DFT results

[GW (G0W0 from PBEsol)] Cu2InScO4 (space group P-3m1, #164): calculated minimum vertical band gap = 2.289 eV
[HSE06@PBE] BaAl2ZrO6 (space group P21/m), at 6 GPa: calculated minimum vertical band gap = 4.418 eV
[DFT (PBE)] RbYS2 (space group R-3m), +2% biaxial strain in the (11-20) plane, other dimensions held: calculated minimum vertical band gap = 2.999 eV
[AM05] Mg2CdZnO4 (space group Pm, #6): calculated minimum vertical band gap = 1.193 eV
[PBE0+D3(BJ)-ATM] AlGaV2Se8 (space group C2, #5), +0.75% biaxial strain in the (001) plane: calculated minimum vertical band gap = 1.619 eV
[PBEsol+D3] rutile-type magnesium fluoride: calculated minimum vertical band gap = 6.957 eV; vs lab value: band gap 12.2 eV
[DFT (PBE)] α-lithium aluminate, -1% biaxial strain in the (0001) plane: calculated minimum vertical band gap = 6.487 eV
[HSE06@PBE] B2 KCl (space group Pm-3m): calculated minimum vertical band gap = 6.307 eV; vs lab value: KCl (rocksalt, Fm-3m): band gap 8.4 eV